First-principles data

Cr_Mo in free-standing monolayer 2H-MoS2 / HSE06 (remark: may be a broken-symmetry spin state; such sites, shapes and spins missed their lab check) / net spin moment (charge +1) 1 μB / net spin moment (charge 0) 0.0 μB / net spin moment (charge -1) 1 μB
near-interface O vacancy with both H and F added, for a-Al2O3 on a-InGaZnO4, 0.2 Å deep in a-InGaZnO4, measured from interface 1 / HSE06 (remark: one site in one model) / net spin moment (charge state +2) 0.00 μB
oxygen vacancy near the interface between nitrided SiO2 and the polar faces of 4H-SiC, in amorphous SiO2, 3.4 Å from interface 2 (nitrided SiO2 on C-face 4H-SiC(000-1)), site bonded to 2 Si / HSE06 (remark: one site in one model) / net spin moment (charge state 0) 0.00 μB / shortest distance across the vacancy, Si-Si (charge state 0) 2.36 Å
an O vacancy near the interface of amorphous Al2O3 on amorphous In3GaZn2O8, 2.3 Å into the amorphous In3GaZn2O8 from interface 1, at a site bonded to 2 Ga + 1 Zn / HSE06 (remark: one site in one model) / net spin moment (charge state +1) 1 μB / shortest distance across the vacancy, Ga-Zn (charge state +1) 2.83 Å / largest Hirshfeld spin of one atom, on Ga (charge state +1) 0.34 μB
one Cl atom on free-standing monolayer h-BN with a divacancy, landing-site geometry / HSE06-D3(BJ) on r2SCAN+rVV10 geometries (remark: bonds of the sheet break open) / net spin moment 1 μB / computed gap between the filled and empty levels at Γ (in a periodic sheet of 70 atoms) 2.69 eV
Si DB (back bonds: 2 Si, 1 O) + F near the HfO2/Si(001) interface, bottom interface Si(001)/HfO2, no. 2, 0.6 Å on the Si side / HSE06 (remark: one site in one model) / net spin moment (charge state 0) 0.00 μB / length of the F atom's shortest bond, to Si (charge state 0) 1.609 Å / intrinsic atomic orbital (IAO) charge of the F atom (charge state 0) -0.53 e
O vacancy with added 2 Cl near the interface of amorphous SiO2 on amorphous InGaZnO4 (model 2), 1.2 Å deep in a-InGaZnO4, measured from interface 1 / HSE06 (remark: one site in one model) / net spin moment (charge state +2) 0.00 μB
an O vacancy with added 2 H near the interface of amorphous Al2O3 on amorphous InGaZn4O7, 0.2 Å into the amorphous InGaZn4O7 from interface 2 / HSE06 (remark: one site in one model) / net spin moment (charge state 0) 0.00 μB
adsorbed Na atom (Na_ad) on free-standing monolayer 1T-PtSe2 / HSE06 (remark: such sites, shapes and spins missed their lab check) / net spin moment (charge +1) 0.0 μB / distance from the Na atom to its nearest neighbour, Se (charge +1) 2.99 Å / height of the Na atom above the sheet's outer atomic plane (charge +1) 2.09 Å / Bader charge of the Na atom (charge +1) 0.90 e / net spin moment (charge 0) 1 μB / distance from the Na atom to its nearest neighbour, Se (charge 0) 2.93 Å
Ni on S's site in free-standing monolayer 2H-WS2 / HSE06 (remark: such sites, shapes and spins missed their lab check) / net spin moment (charge -1) 1 μB / distance from the Ni atom to its nearest neighbour, W (charge -1) 2.48 Å / Bader charge of the Ni atom (charge -1) 0.02 e
an N vacancy near the interface of SiO2 on the polar faces of GaN, 1.3 Å into the GaN from interface 1, the Ga face, (0001), of GaN against SiO2, at a site bonded to 4 Ga / HSE06 (remark: one site in one model; the defect moves or rebonds away from this site) / net spin moment (charge state +3) 0.00 μB / shortest distance across the vacancy, Ga-Ga (charge state +3) 3.10 Å
an adatom of Au on free-standing monolayer SnO / HSE06 (remark: such sites, shapes and spins missed their lab check) / net spin moment (charge -1) 0.0 μB / distance from the Au atom to its nearest neighbour, Sn (charge -1) 2.69 Å / height of the Au atom above the sheet's outer atomic plane (charge -1) 1.67 Å / Bader charge of the Au atom (charge -1) -0.63 e / net spin moment (charge -2) 1 μB / distance from the Au atom to its nearest neighbour, Sn (charge -2) 2.73 Å
near-interface oxygen vacancy in a-Al2O3/a-InGa3Zn2O8, site in the amorphous InGa3Zn2O8 film, 5.0 Å off interface 1, bonds to 2 gallium and 2 zinc / HSE06 (remark: one site in one model) / net spin moment (charge state 0) 0.00 μB / shortest distance across the vacancy, Ga-Zn (charge state 0) 2.61 Å
isolated NO molecule on defect-free, free-standing hexagonal bilayer SiO2, at the transition state for permeation / RPBE-D3(0) on r2SCAN+rVV10 geometries / net spin moment 1 μB
fluorine ad-atom on a single freestanding sheet of 2H-phase MoSe2 / HSE06 (remark: such sites, shapes and spins missed their lab check) / net spin moment (charge +1) 0.0 μB / distance from the F atom to its nearest neighbour, Se (charge +1) 1.75 Å / height of the F atom above the sheet's outer atomic plane (charge +1) 1.50 Å / Bader charge of the F atom (charge +1) -0.61 e / net spin moment (charge 0) 1 μB / distance from the F atom to its nearest neighbour, Se (charge 0) 1.96 Å
complex of one oxygen vacancy and 2 hydrogen atoms near the a-HfO2/a-InGaZnO4 interface, 0.0 Å deep in a-HfO2, measured from interface 1 / HSE06 (remark: one site in one model; the passivant doesn't stay bonded at the defect) / net spin moment (charge state +2) 0.00 μB
near-interface oxygen vacancy in a-HfO2/a-In3GaZn2O8, 6.4 Å from interface 1 in a-In3GaZn2O8, coordinated by 1 Ga, 2 In and 1 Zn / HSE06 (remark: one site in one model) / net spin moment (charge state +2) 0.00 μB / shortest distance across the vacancy, In-Zn (charge state +2) 3.38 Å
I_Se in free-standing monolayer 2H-WSe2 / HSE06 (remark: such sites, shapes and spins missed their lab check) / net spin moment (charge +1) 0.0 μB / distance from the I atom to its nearest neighbour, W (charge +1) 2.73 Å / Bader charge of the I atom (charge +1) -0.21 e / net spin moment (charge 0) 1 μB / distance from the I atom to its nearest neighbour, W (charge 0) 2.79 Å / Bader charge of the I atom (charge 0) -0.29 e
Nb on B's site in free-standing monolayer h-BN / HSE06 (remark: such sites, shapes and spins missed their lab check) / net spin moment (charge +2) 0.0 μB / distance from the Nb atom to its nearest neighbour, N (charge +2) 1.84 Å / Bader charge of the Nb atom (charge +2) 2.31 e / net spin moment (charge +1) 1 μB / distance from the Nb atom to its nearest neighbour, N (charge +1) 1.88 Å / Bader charge of the Nb atom (charge +1) 2.00 e
O dangling bond with two Hf back bonds close to the interface of amorphous HfO2 on monolayer WS2, 1.2 Å deep in a-HfO2, measured from interface 1 / HSE06+D3(BJ) (remark: one site in one model) / net spin moment (charge state -1) 0.00 μB / length of the O atom's shortest bond, to Hf (charge state -1) 1.971 Å / intrinsic atomic orbital (IAO) charge of the O atom (charge state -1) -0.78 e
threefold-coordinated Ge defect (bonded to three Ge) to which H is added, near the interface of Al2O3 on (001)-oriented Ge, bottom interface Ge(001)/Al2O3, no. 2, 0.5 Å on the Ge side / HSE06 (remark: one site in one model) / net spin moment (charge state 0) 0.00 μB
vacant O site near the junction of SiO2 with the (111) surface of Si, d = 3.8 Å from interface 2 into a-SiO2, local coordination 2 × Si / HSE06 (remark: one site in one model) / net spin moment (charge state 0) 0.00 μB / shortest distance across the vacancy, Si-Si (charge state 0) 2.55 Å
interstitial H near the interface of Al2O3 on GaN(0001), 3.7 Å into the amorphous Al2O3 from interface 1, the Ga face, (0001), of GaN against Al2O3, bonded to 1 O at charge +1, bonded to 2 Al at charge -1 / HSE06 (remark: one site in one model; its depth differs with its charge) / net spin moment (charge state +1) 0.00 μB / length of the H atom's shortest bond, to O (charge state +1) 0.968 Å / intrinsic atomic orbital (IAO) charge of the H atom (charge state +1) 0.41 e
oxygen vacancy complexed with nitrogen in the vicinity of the interface of amorphous Al2O3 with bixbyite-type In2O3(001), 1.9 Å deep in a-Al2O3, measured from interface 1 / HSE06 (remark: one site in one model) / net spin moment (charge state 0) 1 μB / length of the N atom's shortest bond, to Al (charge state 0) 1.872 Å / intrinsic atomic orbital (IAO) charge of the N atom (charge state 0) -0.75 e / largest Hirshfeld spin of one atom, on N (charge state 0) 0.75 μB
Sc_Mo in free-standing monolayer 2H-MoTe2 / HSE06 (remark: the spin is unsure; such sites, shapes and spins missed their lab check) / net spin moment (charge +1) 2 μB / net spin moment (charge 0) 3 μB / net spin moment (charge -1) 2 μB
an O vacancy near the interface of amorphous HfO2 on monolayer WSe2, 6.3 Å into the amorphous HfO2 from interface 2, at a site bonded to 3 Hf / HSE06+D3(BJ) (remark: one site in one model) / net spin moment (charge state +1) 1 μB / shortest distance across the vacancy, Hf-Hf (charge state +1) 3.32 Å / largest Hirshfeld spin of one atom, on Hf (charge state +1) 0.31 μB
O_i point defect near the SiO2-on-Si3N4 interface, site in a-Si3N4 at 3.2 Å from interface no. 1, coordinated by 2 Si in the 0 state and by 2 Si in the -2 state / HSE06 (remark: one site in one model) / net spin moment (charge state -2) 0.00 μB / length of the O atom's shortest bond, to Si (charge state -2) 1.598 Å / intrinsic atomic orbital (IAO) charge of the O atom (charge state -2) -0.91 e
an O vacancy near the interface of Al2O3 on 4H-SiC(0001), 4.3 Å into the amorphous Al2O3 from interface 2, the C face, (000-1), of 4H-SiC against Al2O3, at a site bonded to 3 Al / HSE06 (remark: one site in one model) / net spin moment (charge state 0) 0.00 μB / shortest distance across the vacancy, Al-Al (charge state 0) 2.52 Å
S-decorated O vacancy near the interface of amorphous HfO2 on amorphous In2O3, 1.0 Å deep in a-HfO2, measured from interface 1 / HSE06 (remark: one site in one model) / net spin moment (charge state +3) 1 μB / length of the S atom's shortest bond, to O (charge state +3) 1.547 Å / intrinsic atomic orbital (IAO) charge of the S atom (charge state +3) 0.53 e / largest Hirshfeld spin of one atom, on S (charge state +3) 0.52 μB
interstitial H near the interface of amorphous Al2O3 on β-Ga2O3(-201), depth of 5.3 Å in amorphous Al2O3 from interface 1, 1 O neighbor(s) in charge state +1, 2 Al neighbor(s) in charge state -1 / HSE06 (remark: one site in one model) / net spin moment (charge state 0) 1 μB / intrinsic atomic orbital (IAO) charge of the H atom (charge state 0) 0.07 e / largest Hirshfeld spin of one atom, on H (charge state 0) 0.48 μB
threefold-coordinated N with a dangling bond (bonded to three Ga) near the Al2SiO5/GaN(0001) interface, distance from interface 2 1.2 Å, within GaN, (000-1) N-face in contact with Al2SiO5 / HSE06 (remark: one site in one model) / net spin moment (charge state -1) 0.00 μB / length of the N atom's shortest bond, to Ga (charge state -1) 1.84 Å / intrinsic atomic orbital (IAO) charge of the N atom (charge state -1) -0.91 e
near-interface V_N, Si3N4 on the polar faces of Al0.25Ga0.75N, 2.3 Å into amorphous Si3N4 from interface 2 (N face, (000-1), of Al0.25Ga0.75N), site bonded to 3 Si / HSE06 (remark: one site in one model; the defect moves or rebonds away from this site) / net spin moment (charge state -3) 0.00 μB / shortest distance across the vacancy, Si-Si (charge state -3) 2.55 Å